Computed values

## electron-impact ion-pair formation from gas-phase POI giving PO⁺ and I⁻
B2GP-PLYP-D3(BJ)//ωB97X-D3(BJ) results
remark: not checked against measurements
thermochemical onset at 0 K: 7.75 eV

## gas-phase dissociative ionization e⁻ + GaMe2(GeH3) → GaMe2⁺ + GeH3 + 2 e⁻
B2GP-PLYP-D3(BJ)//ωB97X-D3(BJ) results
remark: not checked against measurements
thermochemical onset at 0 K: 8.81 eV

## gas-phase ion-pair formation e⁻ + CH2(SiMe3)2 → (CH3)2SiCH2Si(CH3)3⁺ (rearranged) + CH3⁻ + e⁻, parent molecule: bis(trimethylsilyl)methane
CCSD(T)//ωB97X-D3(BJ) results
remark: not checked against measurements
thermochemical onset at 0 K: 9.66 eV

## gas-phase dissociative ionization e⁻ + InMe2(OMe) → InMe2 + OCH3⁺ (rearranged) + 2 e⁻
CCSD(T)//ωB97X-D3(BJ) results
remark: not checked against measurements
thermochemical onset at 0 K: 10.63 eV

## the gas-phase dissociative ionization e⁻ + TiMeCl2 → TiMeCl⁺ + Cl + 2 e⁻
ωB97M-V//ωB97X-D3(BJ) results
remark: not checked against measurements
thermochemical onset at 0 K: 12.08 eV

## SiBr + F⁻ channel of DEA to gaseous SiFBr
r2SCAN-D4//ωB97X-D3(BJ) results
remark: not checked against measurements
thermochemical onset at 0 K: 2.88 eV

## the gas-phase dissociative electron attachment e⁻ + CaBr → Ca + Br⁻
CCSD(T)//ωB97X-D3(BJ) results
remark: not checked against measurements
thermochemical onset at 0 K: 0.21 eV

## the gas-phase dissociative ionization e⁻ + HfCp(NH2) → Hf(NH2)⁺ + Cp + 2 e⁻
CCSD(T)//ωB97X-D3(BJ) results
remark: not checked against measurements
thermochemical onset at 0 K: 10.61 eV

## gas-phase dissociative electron attachment e⁻ + AlMe(SiH3) → AlMe + SiH3⁻
B2GP-PLYP-D3(BJ)//ωB97X-D3(BJ) results
remark: not checked against measurements
thermochemical onset at 0 K: 0.22 eV

## gas-phase dissociative electron attachment e⁻ + iBu → CH3CH(CH)CH3⁻ + H, parent molecule: isobutyl radical
PBE0-D3(BJ)//ωB97X-D3(BJ) results
remark: not checked against measurements
thermochemical onset at 0 K: 4.01 eV

## gas-phase dissociative ionization e⁻ + Ni(CO)3(PMe3) → Ni(CO)3⁺ + PMe3 + 2 e⁻
ωB97M-V//ωB97X-D3(BJ) results
remark: not checked against measurements; far from the other functionals; the double hybrid and the other functionals disagree
thermochemical onset at 0 K: 8.87 eV

## the gas-phase dissociative ionization e⁻ + MoO2Cl(OH) → MoOCl(OH)⁺ + O + 2 e⁻
CCSD(T)//ωB97X-D3(BJ) results
remark: not checked against measurements; some of this molecule's thresholds have a large triples correction
thermochemical onset at 0 K: 14.97 eV

## the gas-phase dissociative electron attachment e⁻ + ZrHCl → ZrCl + H⁻
B2GP-PLYP-D3(BJ)//ωB97X-D3(BJ) results
remark: not checked against measurements; a ground state's spin is unsure
thermochemical onset at 0 K: 2.57 eV

## gas-phase dissociative ionization e⁻ + P(OMe) → P + OCH3⁺ (rearranged) + 2 e⁻
B2GP-PLYP-D3(BJ)//ωB97X-D3(BJ) results
remark: not checked against measurements
thermochemical onset at 0 K: 10.44 eV

## dissociative ionization of gas-phase MnI(CO)4 by electron impact to give Mn(CO)4⁺ + I + 2e⁻
r2SCAN-D4//ωB97X-D3(BJ) results
remark: not checked against measurements; a ground state's spin is unsure
thermochemical onset at 0 K: 10.70 eV

## gas-phase dissociative ionization e⁻ + TiCpBr → TiCp + Br⁺ + 2 e⁻
B2GP-PLYP-D3(BJ)//ωB97X-D3(BJ) results
remark: not checked against measurements; a ground state's spin is unsure
thermochemical onset at 0 K: 16.57 eV